DFT results

- amorphous 3:1:1 indium-gallium-zinc oxide, Zn atom (bonded to 4 O at 1.96 to 1.98 Å), quenched structure 5, no defects: LAK on r2SCAN geometries (remark: such values missed their lab check; a learned potential made the glass) ⁶⁷Zn quadrupolar coupling constant C_Q 17.3 MHz
- ZnS [F-43m, #216], under uniaxial tension along [100], all other stress components relaxed: RPBE true stress at 1% tensile strain 0.55 GPa, true stress at 2.5% tensile strain 1.41 GPa, true stress at 5% tensile strain 2.94 GPa, true stress at 7.5% tensile strain 4.59 GPa, true stress at 10% tensile strain 6.31 GPa, true stress at 12.5% tensile strain 8.07 GPa